Calculated properties

We ran a mean-field microkinetic model on RPBE//rev-vdW-DF2 (worse than guessing on published processes) on ABC-type thermal ALD of W on W(110) (A = WO2Cl2, B = O2, C = H2) (doses: 10 Pa for 2 s then 100 Pa for 10 s then 100 Pa for 10 s, with 5 s purges) (remark: this model missed its lab check; saturation is unsure, as dense layers rebuild the surface; no growth of W, with solid W17O47 favoured; that may be false, as this functional puts deposition too far uphill) and found that its net GPC (W, 200 °C) is 0.00 atoms/nm², its net GPC (W, 300 °C) is 0.00 atoms/nm² and its net GPC (W, 400 °C) is 0.00 atoms/nm².